Simulation summary

Formula, Space group, System, Method, Remark, Result
bare Ag(111) substrate, -, "ordered monolayer of the thiol C7H8S (R-SH → RS* + ½ H2, R = benzyl)", rev-vdW-DF2, "not checked against measurements; without the metal adatoms that real thiolates bind; a small difference, which magnifies errors", "reaction energy per added molecule (on going from 3.47 to 3.97 per nm², negative if favourable) -1.6 eV; reaction energy per added molecule (on going from 3.97 to 4.63 per nm², negative if favourable) -1.6 eV"
alpha-GaN, -, "nearest-neighbor O_N–V_N pair, net spin 0 μB at charge +2 and 1 μB at charge +1, in a metastable form at charge +2", r2SCAN, the pair isn't bound at some charges; such values missed their lab check, "relaxation energy (charge +2, from the geometry of charge +1) 0.73 eV; Huang Rhys factor (charge +2, from the geometry of charge +1) 25; effective phonon energy (charge +2, along the +2/+1 configuration coordinate) 25 meV; relaxation energy (charge +1, from the geometry of charge +2) 0.65 eV; Huang Rhys factor (charge +1, from the geometry of charge +2) 22; effective phonon energy (charge +1, along the +2/+1 configuration coordinate) 25 meV"
4H-SiC, -, "nearest-neighbor C_Si–C_Si pair, 4H polytype, charge +2, on the Si site with 4 C at 1.88 to 1.89 Å", r2SCAN, -, "Bader charge of C (one atom 1.5 Å from the defect's centre) -1.16 e; Bader charge of C (one atom 1.7 Å from the defect's centre, the lower in value of 2 sorts there) -0.02 e; Bader charge of C (one atom 1.7 Å from the defect's centre, the higher in value of 2 sorts there) 0.06 e; Bader charge of C (mean over 2 atoms 2.1 Å from the defect's centre) -1.79 e; Bader charge of C (mean over 2 atoms 2.4 Å from the defect's centre) -1.93 e; Bader charge of Si (mean over 2 atoms 2.4 Å from the defect's centre) 2.67 e"
amorphous SiO₂ with 4.1 OH/nm², -, "reaction O-H* + O-SbCl2* → (O)2SbCl* + HCl (later ligand exchange; following O-H* + SbCl3 → O-SbCl2* + HCl; the grafted Sb is bonded to one O of the surface), 1.45 nm² cell", transition-state theory on r2SCAN+rVV10, this method missed its lab check on barriers; one patch of a glass that a learned potential made, log10 of the rate constant of crossing the barrier in s⁻¹ (100 °C) 1.0; log10 of the rate constant of crossing the barrier in s⁻¹ (200 °C) 3.3; log10 of the rate constant of crossing the barrier in s⁻¹ (300 °C) 4.8; log10 of the rate constant of crossing the barrier in s⁻¹ (400 °C) 5.9
hydroxylated m-ZrO₂(-111) slab with 4.5 bridge-bonded OH per nm² of surface, -, "F atom (bonded to Si) of intact adsorbed SiF4, coverage 0.75 per nm²", PBEsol ΔSCF on r2SCAN+rVV10 geometries, not checked against measurements; a bond of the surface opens, core-level F 1s binding-energy shift (relative to F bonded to Si in gaseous SiF4) -4.42 eV
HfC, Fm-3m, "cleavage on the (111) plane, cut between atomic planes 1.34 Å apart, with Hf outermost on one side and C on the other", r2SCAN, r2SCAN probably overstates the clean faces' magnetism, traction (at a rigid opening of 1.05 Å) 64.4 GPa; traction (at a rigid opening of 1.4 Å) 51.6 GPa; traction (at a rigid opening of 1.9 Å) 29.2 GPa; traction (at a rigid opening of 2.6 Å) 7.87 GPa; traction (at a rigid opening of 3.6 Å) 1.97 GPa
N₂H₄ on Ir(111) + 2.5 Me-amd/nm² precoverage, -, "1.61 nm² cell, Me-amd: N,N'-dimethylacetamidinate", r2SCAN+rVV10//rev-vdW-DF2, the same calculation in rev-vdW-DF2 missed its lab check on clean surfaces, adsorption energy (negative if bound) -1.46 eV
gaseous Ta(SiH3)Cl4, -, name: tetrachloro(silyl)tantalum, G0W0@ωB97X-D3(BJ)//ωB97X-D3(BJ), not checked against measurements, "binding energy of occupied level 1 (counted from the highest, with levels of like energy grouped) 9.7 eV; binding energy of occupied level 2 (counted from the highest, with levels of like energy grouped) 11.6 eV; binding energy of occupied level 3 (counted from the highest, with levels of like energy grouped) 11.9 eV; binding energy of occupied level 4 (counted from the highest, with levels of like energy grouped) 12.4 eV; binding energy of occupied level 5 (counted from the highest, with levels of like energy grouped) 12.5 eV; binding energy of occupied level 6 (counted from the highest, with levels of like energy grouped) 13.1 eV"
clean C54-TiSi₂(001), -, "Cl atom (in CH3AlCl2; bonded to Al, and to Ti of the surface; one of 2 alike) of reacted AlMeCl2 (inserted into a surface bond), coverage 0.64 per nm²", PBEsol ΔSCF on r2SCAN+rVV10 geometries, "its lab check passed, but had no case like this; the thin slab distorts; the surface is metastable, as it has a lower form; other products may be lower", "core-level Cl 2p3/2 binding energy (from the Fermi level, calibrated to one measured line) 199.21 eV"
bare (001) surface of monoclinic HfO₂, -, "surface Hf atom (bonded to 4 O, and to C of the adsorbate; 0.9 Å below the adsorbate-free surface's top heavy atom) beside intact adsorbed SiMe3(NHSiMe3), coverage 0.95 per nm²", PBEsol ΔSCF on r2SCAN+rVV10 geometries, "its lab check passed, but had no case like this; the surface is metastable, as it has a lower form; at best metastable, as a reacted form is lower; a bond of the surface opens; less sure for a transition metal in a compound", core-level Hf 4f7/2 binding-energy shift (relative to the substrate's own line) 0.24 eV
MgO, Fm-3m, "Tc_Mg defect, net spin 3 μB at charge +2 and 2 μB at charge +1", DD-r2SCAN, "the carrier changes its orbital on the way; from an extrapolated curve; such barriers missed their lab check, and real ones can be far lower", classical capture barrier from the configuration-coordinate curves (electron capture at charge +2) 2.35 eV
Al₃Sc, Pm-3m, nearest-neighbor Nᵢ–V_Al pair, PBEsol, not checked against measurements, "formation energy relative to that of N's most stable site (extreme Al-rich limit, where a native defect costs no energy) 1.26 eV; formation energy relative to that of N's most stable site (extreme Sc-rich limit, where a native defect costs no energy) 0.26 eV; formation energy relative to that of N's most stable site (chemical potentials midway between their two extremes) 0.69 eV"
the gas-phase protolysis NbCl5 + HBr → NbBrCl4 + HCl, -, -, ωB97X-D3(BJ), -, "activation entropy at 298 K and 1 bar (from separated reactants, singlet path) -142.5 J/(mol K); zero-point contribution to the activation enthalpy (from separated reactants, singlet path) -2.7 kJ/mol"
reaction Ru(EtCp)(dmpd)* → Ru(cyclo[C(CH2CH3)CCHCHCH])(dmpd)* + H* on Ru(10-15) precovered with 5.9 NH per nm², -, "1.69 nm² cell, dmpd: 2,4-dimethylpentadienyl", harmonic transition-state theory on r2SCAN+rVV10//rev-vdW-DF2, "the same calculation in rev-vdW-DF2 missed its lab check on clean surfaces' barriers; the layer rearranges into a higher form than its reference, and a lower one may exist; the search may have missed a lower arrangement of the layer; may be too fast, as any rise to the separated fragments isn't counted", "log10 of the forward rate constant in s⁻¹ (200 °C) 4.9; log10 of the forward rate constant in s⁻¹ (300 °C) 6.2; log10 of the forward rate constant in s⁻¹ (400 °C) 7.2; log10 of the reaction probability per collision from the gas (300 °C, if the layer doesn't block it) 0.0"
interstitial H near the interface of Al2O3 on Si(001), -, "0.2 Å into the amorphous Al2O3 from interface 1, the upper (001) face of Si against Al2O3, bonded to 1 O at charge +1, bonded to 1 Si at charge -1, Fermi level at the VBM of Si, against H2 molecules", HSE06, one site in one model; its rebonding leaves an atom further out short of a bond; not checked against measurements, formation energy (charge 0) 0.76 eV
gaseous SiCl2(py), -, name: dichloro(pyridine)silicon, binary-encounter-Bethe (BEB) theory on G0W0 levels//ωB97X-D3(BJ), not checked against measurements, electron energy at the peak of the ionization cross section 68 eV
adsorbate-free Ta(110), -, "F atom (bonded to 3 Ta of the surface; one of 2 alike) of reacted WF6 (split into F4W (on Ta) and 2 × F (on Ta)), coverage 0.81 per nm²", PBEsol ΔSCF on r2SCAN+rVV10 geometries, not checked against measurements; other products may be lower, "core-level F 1s binding-energy shift (relative to F bonded to W in gaseous WF6, after adding the adsorbate-free surface's work function) -2.98 eV"
Mo(C₆H₆)₂ on the Si-terminated (112) surface of tetragonal MoSi₂ bearing 1.2 C₆H₆ species per nm², -, 1.65 nm² cell, RPBE//rev-vdW-DF2, the same calculation in rev-vdW-DF2 missed its lab check on clean surfaces; an adsorbed state may be short-lived, adsorption energy (negative if bound) 0.61 eV; change in adsorption energy from the clean surface (positive if weaker) 0.43 eV
wurtzite-type GaN with gadolinium substituted on 33.3% of the cation sites, -, "(0001) film at -2% biaxial strain, one quasi-random Ga32Gd16N48 cell, uniform polarization reversal through the layered hexagonal structure", r2SCAN, -, spontaneous polarization (half the charge switched along c) 117.0 μC/cm²
rutile GeO₂ (P42/mnm) doped with Mo on 6.25% of the Ge sites (2.2×10²¹ cm⁻³), -, "periodic array of neutral dopants, at the undoped r2SCAN lattice, no spin-orbit coupling", r2SCAN, not checked against measurements, calculated mean energy of the second-lowest majority-spin impurity band in the gap (above the valence band edge) 2.05 eV; calculated bottom of the second-lowest majority-spin impurity band in the gap (above the valence band edge) 1.97 eV; calculated top of the second-lowest majority-spin impurity band in the gap (above the valence band edge) 2.12 eV; filling of the second-lowest majority-spin impurity band in the gap 100 %; share on Mo of the second-lowest majority-spin impurity band in the gap 69 %; share on Mo's neighbors of the second-lowest majority-spin impurity band in the gap 21 %
gas-phase dissociation NiCl2(SMe2) → NiCl(SMe2) + Cl, -, -, CCSD(T)//ωB97X-D3(BJ), not checked against measurements, bond dissociation energy at 0 K 3.07 eV
the aqueous cleavage of the Si-O bond of Si(CF3)(OH)2-OSiH3 (a cluster model of a low-k film or a silane's monolayer) by H3PO4, -, "3 further explicit waters, etchant at 1 mol/L, associative path", ωB97M-V/C-PCM//B3LYP-D4, this method missed its lab check, "Gibbs energy of the reactant complex relative to the separated reactants (25 °C) 20.8 kJ/mol; Gibbs energy of the first transition state relative to the separated reactants (Si-O forms, 25 °C) 41.0 kJ/mol; Gibbs energy of the first intermediate relative to the separated reactants (adduct, 25 °C) 32.4 kJ/mol; Gibbs energy of the second intermediate relative to the separated reactants (adduct, 25 °C) 42.7 kJ/mol; Gibbs energy of the third transition state relative to the separated reactants (Si-O breaks, 25 °C) 48.9 kJ/mol; Gibbs energy of the product complex relative to the separated reactants (25 °C) 26.0 kJ/mol"
OsAl, Pm-3m, "isolated 0.21 nm thick (110) slab, 1 atomic layer, 300 K, current along [1-10]", RPBE on rescaled r2SCAN geometries, not checked against measurements; the relaxation wasn't fully converged, ballistic conductance per width (Fermi level shifted by -0.2 eV) 5.05 G₀/nm; ballistic conductance per width (Fermi level shifted by -0.1 eV) 4.88 G₀/nm; ballistic conductance per width (Fermi level shifted by +0.1 eV) 4.33 G₀/nm; ballistic conductance per width (Fermi level shifted by +0.2 eV) 4.38 G₀/nm
Ga atom dissolved interstitially in amorphous La₂Si₂O₇, -, "charge 0, mean over cells' lowest sites", r2SCAN, not checked against measurements; a learned potential made the glass, solution energy (against bulk Ga) 1.85 eV; solution energy (against a free Ga atom) -0.99 eV